Simulation summary

crystal, symmetry, system, functional, calculated gap between the highest occupied and lowest unoccupied levels [eV]
HfMoSb4, Cm, -, HSE, 0.061
As7B2GaIn4, Imm2, "Hg replacing In (Hg_In) (site 2 of 2), 1 of 8 replaced", r²SCAN, 0.000